Computed values

Q: What does r2SCAN give for interstitial Li in ZrN (Fm-3m)?
A: The partial charge on lithium from Bader analysis is 0.79 e, the local magnetic moment on Li is 0.0 Bohr magnetons, the V_rel is 7.5 Å^3, the d_min(Li-N) is 1.92 Å and the d_min(Li-Zr) is 2.23 Å.

Task: estimate the r2SCAN result for Li on Si's site in NiSi (Pnma).
Answer: partial charge on lithium from Bader analysis 0.84 e, local magnetic moment on Li 0.0 Bohr magnetons, V_rel -0.6 Å^3, d_min(Li-Ni) 2.38 Å and d_min(Li-Si) 2.65 Å

Q: What does r²SCAN+rVV10 give for Li/1T-TiS₂ monolayer with one upper-face S monovacancy (one Li atom, no substrate) (adatom arriving from the upper side, at its relaxed position)?
A: The atoms-in-molecules (AIM) charge on Li is 0.91 e, the Hirshfeld moment on Li is 0.00 Bohr magnetons, the N↑ − N↓ is 3 Bohr magnetons and the shortest Li–S interatomic distance is 2.36 Å.

Task: estimate the r2SCAN result for a nearest-neighbor Li_Zn–Al_Zn pair in monoclinic GaInO₄Zn (P2/m) (Ga and Zn ordered in rows, charge 0, atom: Li with 5 O at 1.94 to 2.47 Å, part of the defect).
Answer: ground-state Bader charge of Li 0.86 e

Q: What does r2SCAN give for an Li atom dissolved interstitially in amorphous ZrSiO₄ (charge state +1, averaged over the lowest-energy site in each cell) (remark: a learned potential made the glass)?
A: The atoms-in-molecules (AIM) charge on Li is 0.92 e and the N↑ − N↓ is 0 Bohr magnetons.

Task: estimate the r²SCAN+rVV10 result for one Li atom on free-standing monolayer 1H-MoS₂ with one S vacancy in the top face, under 4% biaxial tensile strain (adsorbed from below).
Answer: atoms-in-molecules (AIM) charge on Li 0.91 e, Hirshfeld moment on Li 0.00 Bohr magnetons, N↑ − N↓ 1 Bohr magnetons, shortest Li–S interatomic distance 2.40 Å and shortest Li–Mo interatomic distance 2.92 Å

Task: estimate the r2SCAN result for an Li atom dissolved interstitially in amorphous Si₂N₂O (defect charge +1, ensemble average over cells) (remark: a learned potential made the glass; the guest binds to a flaw of the glass in some cells).
Answer: atoms-in-molecules charge of Li in the pre-migration state 0.91 e, total magnetization at the starting point of the migration path 0 Bohr magnetons, nearest-neighbour distance of Li in the initial state of migration 1.93 Å and distortion energy of the amorphous matrix in the initial state of migration 0.43 eV

Task: estimate the r2SCAN result for Li in an interstitial site at the intrinsic (111) stacking fault in cubic SeZn (F-43m) (in the q = +1 charge state).
Answer: Bader charge on Li at the most stable fault site 0.89 e, nearest-neighbor distance of Li at the most stable fault site 2.621 Å, Bader charge of Li far from the fault 0.87 e and Li nearest-neighbour distance far from the fault plane 2.472 Å

Q: What does r²SCAN+rVV10 give for one lithium adatom on free-standing graphene bearing a Stone-Wales defect (at its landing site)?
A: The atoms-in-molecules (AIM) charge on Li is 0.92 e and the shortest Li–C interatomic distance is 2.18 Å.

Q: What does r²SCAN+rVV10 give for Li/1T-PtSe₂ monolayer with one upper-face Se monovacancy (one Li atom, no substrate) (adatom arriving from the upper side, at its relaxed position)?
A: The atoms-in-molecules (AIM) charge on Li is 0.91 e, the Hirshfeld moment on Li is 0.02 Bohr magnetons, the N↑ − N↓ is 1 Bohr magnetons and the shortest Li–Pt interatomic distance is 2.62 Å.

Q: What does r2SCAN give for Li in an interstitial site at the intrinsic (111) stacking fault in cubic GaSb (F-43m) (in the q = +1 charge state)?
A: The Bader charge on Li at the most stable fault site is 0.89 e, the nearest-neighbor distance of Li at the most stable fault site is 2.813 Å, the Bader charge of Li far from the fault is 0.88 e and the Li nearest-neighbour distance far from the fault plane is 2.745 Å.

Q: What does r2SCAN give for an isolated Li atom dissolved in compacted a-SiO₂ (defect charge +1, ensemble average over cells) (remark: the glass is a bond-switching model)?
A: The atoms-in-molecules charge of Li in the pre-migration state is 0.91 e, the total magnetization at the starting point of the migration path is 0 Bohr magnetons, the nearest-neighbour distance of Li in the initial state of migration is 1.93 Å and the distortion energy of the amorphous matrix in the initial state of migration is 0.52 eV.

Task: estimate the r2SCAN result for an extra Li atom in hydrogenated amorphous silicon carbonitride (SiCN:H) with 21% H (charge 0, mean over cells' lowest sites) (remark: the glass is a bond-switching model; the guest binds to a flaw of the glass in some cells; charge or spin leaves the guest in some cells).
Answer: atoms-in-molecules (AIM) charge on Li 0.89 e and N↑ − N↓ 1 Bohr magnetons

Task: estimate the r2SCAN result for Li diffusion by exchange with a vacancy in hexagonal Si₂Ta (P6₂22) (replacing silicon, with a silicon-site vacancy as its partner).
Answer: Bader charge on Li at the saddle point 0.82 e, Li magnetic moment at the saddle point 0.0 Bohr magnetons, relaxation volume ΔV_rel at the transition state 3.5 Å^3, d_min(Li-Si) at the TS 2.39 Å and d_min(Li-Ta) at the TS 2.60 Å

Q: What does r2SCAN give for the Liᵢ defect in tetragonal MoSi₂ (I4/mmm)?
A: The partial charge on lithium from Bader analysis is 0.72 e, the local magnetic moment on Li is 0.0 Bohr magnetons, the V_rel is 10.9 Å^3, the d_min(Li-Si) is 2.02 Å and the d_min(Li-Mo) is 2.53 Å.

Task: estimate the r2SCAN result for an Li atom dissolved interstitially in amorphous Si₄O₅N₂ (charge state +1, averaged over the lowest-energy site in each cell) (remark: a learned potential made the glass).
Answer: atoms-in-molecules (AIM) charge on Li 0.93 e and N↑ − N↓ 0 Bohr magnetons